Simulation summary

[HSEsol+SOC] AgBiOSe in P4/nmm, (101) surface, 3.7 Å film: calculated smallest valence-to-conduction band gap at the same k-point = 1.488 eV
[DFT (LDA)] InGaBP₃ in No. 44, neutral antisite In on the Ga sublattice, 30-atom cell, chemical potentials of the pure elements (remark: doubtful: it includes the strain energy of another functional's geometry): energy of formation = 0.74 eV
[DFT-PBEsol] HfZr₄Zn (110) surface in No. 123, film 4.4 angstroms in thickness: specific surface energy = 1.59 J m⁻²
[DFT-PBEsol] LaCuHf₂N₄ in No. 63, S at the N position (next to 4 Hf), site fraction 1/16 (remark: doubtful: two programs disagree under PBEsol): energy of substitution = 0.24 eV
[HSE06+D3(BJ)] HfSbS₄ in No. 12, two-dimensional crystal, 1 ML: DOS within ~0.2 eV of EF = 0.275 states/eV per atom
[DFT (LDA)] AgCu2O4 in P-1, Cd substituting for Cu (site 1 of 2), 25% Cd: DOS within ~0.4 eV of EF = 0.406 states/eV per atom
[DFT-r2SCAN] MoAlSb in I4mm, (100) surface, 8.6 Å film: calculated band-gap energy = 0.00 eV
[BLYP] MoPd2 in R-3m: DOS within ~0.2 eV of EF = 1.025 states/eV per atom, Fermi-surface average of vF = 4.196 10⁵ m/s
[RS-DDH+SOC] Zn₂SiO₄-V in No. 74, Mg at the Zn position (site 3 of 3), site fraction 1/8: calculated widest gap in the density of states around EF = 5.468 eV, calculated energy gap between occupied and unoccupied states = 5.468 eV; vs experiment: undoped Zn2SiO4 (willemite, R-3): band gap = 5.4 eV
[DFT-r2SCAN] FeAuSb₄ (010) surface in No. 14, film 6.4 angstroms in thickness: DOS within ~0.2 eV of EF = 0.461 states/eV per atom, degree of spin polarisation around EF = -45.65 %, maximum site-projected spin moment = 1.559 μ_B
[DFT-HSE06] GaAl₃BAs₅ in No. 160: average volume per atom = 21.1 A^3/atom
[DFT-PBEsol] AlB2-type NbB2 in P6/mmm, Cu substituting for Nb, 1 in 8: DOS within ~0.4 eV of EF = 0.286 states/eV per atom
[SG4] SrIrCoO₆ in No. 149: bulk modulus = 103 GPa
[DFT (LDA)] La₈As₅P in No. 82, Sb at the As position (site 2 of 2), 10% Sb-doped: DOS within ~0.4 eV of EF = 0.844 states/eV per atom
[DFT (LDA)] Y2MnS4 in I41/amd, Zr substituting for Y, 1 in 8 (remark: doubtful: the moment doesn't fit the electron count, so bands are partly filled on this k-mesh): cell spin magnetic moment = 19.22 μ_B, maximum site-projected spin moment = 4.629 μ_B
[DFT-PBEsol] TiTa₆W₅ in No. 71: DOS within ~0.4 eV of EF = 0.901 states/eV per atom
[SevenNet-0 (machine-learned potential)] MgPt₂Zn₂Ga₂ (112̄0) surface in No. 166, film 10.8 angstroms in thickness: specific surface energy = 0.79 J m⁻²
[DFT-HSE06] Ge₂N₂O in No. 8, Cd at the Ge position, site fraction 1/12: calculated widest gap in the density of states around EF = 1.901 eV, calculated energy gap between occupied and unoccupied states = 1.423 eV, cell spin magnetic moment = 2 μ_B, maximum site-projected spin moment = 0.696 μ_B
[DFT-HSE06] ScFeO₃ in No. 62: magnetization M = 1.00 Bohr magnetons per atom
[DFT-r2SCAN] Pd₂Al (101) surface in No. 139, film 14.1 angstroms in thickness (remark: doubtful): DOS within ~0.2 eV of EF = 0.342 states/eV per atom
[GFN1-xTB (tight binding)] Ge5Si9C2 in Pmm2: DOS within ~0.4 eV of EF = 0.088 states/eV per atom
[DFT-PBEsol] Rh₈PbGe₅Si₂ in No. 1, intermediate pair (remark: doubtful: the reference from which the result counts may be unsound): pair interaction energy E_int (negative values indicate attraction) = 0.122 eV
[PET-OMat-S (machine-learned potential)] MoPd₁₂ in No. 204: average volume per atom = 15.8 A^3/atom
[DFT-r2SCAN] Ti₄VPd₃ in No. 123, neutral vacancy on the Ti sublattice (next to 8 Pd and 4 Ti), 32-atom cell, chemical potentials of the pure elements (remark: doubtful: it includes the strain energy of another functional's geometry): energy of formation = 1.39 eV